PBEsol gives AuCd2Ga in R3m (on the lattice of AuIn2Ga) a basal-plane ρλ of 10.94 10⁻¹⁶ Ω m² and a c-axis resistivity scaling figure of merit (ρ_0λ) of 10.54 10⁻¹⁶ Ω m².
PBEsol predicts that GaZnSrGe₂ in I4̄m2 has a basal-plane ρλ of 14.30 10⁻¹⁶ Ω m², a c-axis resistivity scaling figure of merit (ρ_0λ) of 29.72 10⁻¹⁶ Ω m² and a Voigt-Reuss-Hill Poisson ratio ν_VRH of 0.391.
PBEsol predicts that CuBaSi in P6̄m2 has a basal-plane ρλ of 11.05 10⁻¹⁶ Ω m² and a c-axis resistivity scaling figure of merit (ρ_0λ) of 90.58 10⁻¹⁶ Ω m².
r2SCAN predicts that AgPt₂Y in I4/mmm has a basal-plane ρλ of 17.00 10⁻¹⁶ Ω m² and a c-axis resistivity scaling figure of merit (ρ_0λ) of 16.11 10⁻¹⁶ Ω m².
PBEsol gives In₃La in I4/mmm a basal-plane ρλ of 11.99 10⁻¹⁶ Ω m² and a c-axis resistivity scaling figure of merit (ρ_0λ) of 10.71 10⁻¹⁶ Ω m².
PBEsol predicts that CuAg₄Si in P4/mmm has a basal-plane ρλ of 10.16 10⁻¹⁶ Ω m², a c-axis resistivity scaling figure of merit (ρ_0λ) of 11.50 10⁻¹⁶ Ω m², a Voigt-Reuss-Hill Poisson ratio ν_VRH of 0.436, a polycrystalline longitudinal sound velocity of 3.764 km s⁻¹, an aggregate shear-wave velocity V_S of 1.266 km s⁻¹ and a Debye characteristic temperature from elastic data of 165.3 K.
r2SCAN gives Ni₃Sb in I4/mmm a basal-plane ρλ of 8.717 10⁻¹⁶ Ω m² and a c-axis resistivity scaling figure of merit (ρ_0λ) of 6.647 10⁻¹⁶ Ω m².
PBEsol gives NiCu3 in I4/mmm a basal-plane ρλ of 8.498 10⁻¹⁶ Ω m² and a c-axis resistivity scaling figure of merit (ρ_0λ) of 7.267 10⁻¹⁶ Ω m².